Calculated properties

r2SCAN+rVV10 predicts that a (20-23)-oriented hexagonal K2Cu3Se3 surface [P63/mcm, No. 193] has a surface energy of 0.34 J/m². r2SCAN+rVV10 gives orthorhombic MgBeSe2 [Pna21, No. 33] a shear modulus of 29 GPa and a Young's modulus of 76 GPa.